Computed values

Q: What does transition-state theory on rev-vdW-DF2//r²SCAN+rVV10 give for the reaction Ru(acac)2(CO)2 → Ru(acac)2(CO)* + CO* (Ru(acac)2(CO)2 = bis(acetylacetonato)dicarbonylruthenium) at a full inhibitor layer of acetic acid (bound by AcOH → C2H3O2* + ½ H2; 7.6 per nm²), less one molecule per cell, on bare Ru(0001) surface (1.57 nm² supercell, gas pressure 10 Pa) (remark: not checked against measurements; a higher saddle may lie on the way; from a constrained structure, not a true saddle; the inhibitors move aside, over an unknown barrier; the product can fall back, so it assumes a further step that takes 1 s; the top may be a constrained point on the way into the layer; with estimated vibrations)?
A: The log10 of the net rate per site in s⁻¹, ignoring competing reactions (150 °C) is -28.8, the log10 of the net rate per site in s⁻¹, ignoring competing reactions (250 °C) is -26.4 and the log10 of the net rate per site in s⁻¹, ignoring competing reactions (350 °C) is -24.6.